First-principles data

With r²SCAN with broken-symmetry determinants, we obtain for the charge-neutral OV defect with three carbon atoms in side positions in 3C-SiC strained by (+2, +2, −2)% a zero-spin state above the triplet of 0.15 eV.
Calculations on NV⁻ in diamond at (−1.5, +1.5, 0)% strain, 3.55% ¹³C with r²SCAN broken-symmetry total energies yield a zero-spin state above the triplet of 0.25 eV.